Computed values

Compound, Symmetry, System, Functional, V/N [Å³/atom]
Zr2TaCu3, #123, -, EAM (force field), 15.6
W5Te8, #12, uniaxial [001] strain of -0.75%, DFT (r2SCAN), 24.0